First-principles data

r²SCAN+rVV10 predicts that an N atom (in H7N3Ta; bonded to 3 H and Ta) of the adsorbed product of the step N-H* + N-Ta(NH2)4* → (N)2Ta(NH2)3* + NH3 (earlier: TaCl5 binds at N-H and loses Cl as HCl, then NH3 replaces the grafted group's Cl with NH2, releasing HCl (four times)) on AlN(10-10) with one NH₂ adsorbed at each top-layer Al site and one H at each top-layer N site (areal coverage of 1.08 per square nanometer) (remark: one NH2 had gained or lost an atom beforehand, which the equation doesn't show; the product may have lower forms) has a bond length N-H of 1.01 Å, a bond length N-Ta of 2.59 Å and a height above the adsorbate-free surface's top heavy atom of 2.8 Å. r²SCAN+rVV10 predicts that an N atom (bonded to 2 H and C, and to Mo of the surface) of intact adsorbed tBuNH2 on bare Mo(110) slab (areal coverage of 0.89 per square nanometer) has a bond length N-H of 1.02 Å, a bond length N-C of 1.50 Å, a bond length N-Mo (to the surface) of 2.32 Å and a height above the adsorbate-free surface's top heavy atom of 2.4 Å. r²SCAN+rVV10 predicts that a surface N atom (bonded to H and 3 Ti, and to Zr of the adsorbate; 0.1 Å above the adsorbate-free surface's top heavy atom; one of 2 alike) beside the adsorbed product of the step N-H* + Zr(NMe2)4 → N-Zr(NMe2)3* + HNMe2 on TiN(111) with NH adsorbed at 100% of the lattice positions that the next N atoms would occupy (areal coverage of 1.08 per square nanometer) (remark: an idealized termination; the product may have lower forms) has a bond length N-H of 1.02 Å, a shortest bond length N-Ti of 2.06 Å, a longest bond length N-Ti of 2.14 Å and a bond length N-Zr (to the adsorbate) of 2.49 Å.